Computed values

Crystal	Case	Functional	Result
adsorbed OC(O)CC(O)CF₂O on Cu(111)	-	rev-vdW-DF2	shortest O-Cu distance (adsorbate O, surface Cu) 1.99 angstrom; shortest C-Cu distance (adsorbate C, surface Cu) 1.98 angstrom; longest intra-adsorbate O-C bond length 1.38 angstrom; longest carbon-carbon bond length in the adsorbate 1.56 angstrom; C-F bond length of the adsorbed species 1.37 angstrom
BuOH adsorbed on bare Cu2O(111)	coverage 0.81 per nm², intact	r2SCAN+rVV10	shortest adsorbate–surface O–Cu distance 1.92 angstrom; H-bond distance (shortest), adsorbate O-H donor, H···O acceptor 1.87 angstrom; largest change in C-O bond length on adsorption 0.030 angstrom; largest change in O-H bond length on adsorption 0.025 angstrom